Calculated properties

non-crystalline SiO2 with 4.1 surface OH groups per square nanometer, tetrakis(dimethylamido)zirconium adsorbed on a full inhibitor layer of bis(dimethylamino)dimethylsilane (bound by SiMe2(NMe2)2 + H* → SiC4H12N* + C2H7N; 2.1 per nm²), less one molecule per cell,, 1.45 nm² cell by optB88-vdW//r2SCAN+rVV10 (remark: not checked against measurements; one patch of a glass that a learned potential made; the reference layer relaxed to a lower form; the slab has a lower form) -> molecular adsorption energy (negative if bound) -1.14 eV
amorphous Si3N4 with 4.3 NH2 and 4.3 NH per nm², carrying the product of Mo(CO)6 → Mo(CO)5* + CO, H2 adsorbed, 1.16 nm² cell by r2SCAN+rVV10 (remark: not checked against measurements; one patch of a glass that a learned potential made; the slab has a lower form) -> molecular adsorption energy (negative if bound) -0.10 eV